Computed values

Formula; Symmetry; Case; Method; E_m(V_Se) along the lowest-barrier path (MLIP) [eV]
Ca4TeSe3; No. 166; ion: Se, by: vacancy, directions: 1; a learned potential (on structures that it relaxed and DFT didn't); 1.70